Computed values

r²SCAN run on Pd₂InAs (P2₁/c, monoclinic) finished: volumetric mass density = 9.35 g/cc, signed distance to the hull of all other phases (positive above) = 15 meV atom⁻¹, E_coh = 3.85 eV/atom, DOS at the Fermi level = 0.25 per eV per atom
r2SCAN+rVV10 run on Th₆PtC₄ (C2/m, monoclinic) finished: volumetric mass density = 11.38 g/cc, signed distance to the hull of all other phases (positive above) = 127 meV atom⁻¹, E_coh = 7.27 eV/atom, DOS at the Fermi level = 0.52 per eV per atom
r2SCAN+U run on Li₂NiO₂ (P-3m1, trigonal) finished: volumetric mass density = 4.18 g/cc, signed distance to the hull of all other phases (positive above) = 0 meV atom⁻¹
r²SCAN run on TbWC₂ (Pnma, orthorhombic) finished: volumetric mass density = 11.62 g/cc, signed distance to the hull of all other phases (positive above) = 5 meV atom⁻¹, DOS at the Fermi level = 0.28 per eV per atom
r²SCAN run on Fe₃Al₁₃ (R3c, rhombohedral) finished: volumetric mass density = 3.77 g/cc, signed distance to the hull of all other phases (positive above) = 15 meV atom⁻¹, E_coh = 3.95 eV/atom, DOS at the Fermi level = 0.42 per eV per atom
r2SCAN+rVV10 run on TiTeS (P3m1, trigonal) finished: volumetric mass density = 4.90 g/cc, signed distance to the hull of all other phases (positive above) = 15 meV atom⁻¹, E_coh = 4.69 eV/atom, DOS at the Fermi level = 0.33 per eV per atom
r2SCAN+rVV10 run on Zr₄Co₂In₅ (P2/m, monoclinic) finished: volumetric mass density = 7.96 g/cc, signed distance to the hull of all other phases (positive above) = -5 meV atom⁻¹, E_coh = 4.70 eV/atom, DOS at the Fermi level = 0.33 per eV per atom
r2SCAN+rVV10 run on Na₂Al₂Te₃S (C2, monoclinic) finished: volumetric mass density = 3.60 g/cc, signed distance to the hull of all other phases (positive above) = 16 meV atom⁻¹, E_coh = 3.48 eV/atom